1. AgInGeS4 in I-4, substitutional Sn on the In site, 1 in every 5 substituted: WC (remark: doubtful: the k-mesh, or the interpolation on it, may be too coarse) total spin magnetic moment of the cell 0.926 Bohr magnetons